With r2SCAN+rVV10, we obtain for a freestanding sheet of TaMoSe3S an average DOS within approximately ±0.4 eV of the Fermi level of 0.422 states/eV per atom and a mixing energy relative to isostructural TaMoSe4 and TaMoS4 sheets of -10.79 meV/atom. Calculations on the (111) surface of Ba2Si [Fm-3m] (18.5 Å film) with DFT (r2SCAN) yield a mean nearest-neighbour distance of 3.473 Å, a slab thickness d between the centres of the outermost atoms of 16.35 Å and a shortest interatomic distance of 3.460 Å.